Calculated properties

gaseous diethylselenium (SeEt2), Se atom (bonded to 2 C), free molecule by RPBE ΔSCF on r2SCAN+rVV10 geometries (remark: its lab check passed, but lacked some of these elements) => ΔBE(Se 3d5/2) vs. gas-phase H₂Se (reference Se bonded to 2 H) -1.70 eV
clean CoSi₂(111) surface with Si–Co–Si trilayer termination, Se atom (in HSe; bonded to H, and to Si and Co of the surface) of reacted H2Se (split into HSe (on Co and Si) and H (on Co)), coverage = 0.91/nm2 by PBEsol ΔSCF on r2SCAN+rVV10 geometries (remark: not checked against measurements; other products may be lower) => ΔBE(Se 3d5/2) vs. Se bonded to 2 H in gas-phase H₂Se, after adding the work function Φ of the adsorbate-free surface -2.26 eV